{"formula": "hexagonal La2O3", "sg": "P-3m1", "case": "nitrogen-nitrogen pair (N_O–N_O), defect charge +3, S = 1/2, O positions (4 × La, d_avg = 2.39 Å) and (4 × La, d_avg = 2.39 Å), approx. point symmetry -1 (C_i)", "xc": "PBEsol on HSE06 geometries", "total lanthanum spin population [electrons]": 0.11, "total nitrogen spin population [electrons]": 0.76, "total oxygen spin population [electrons]": 0.13}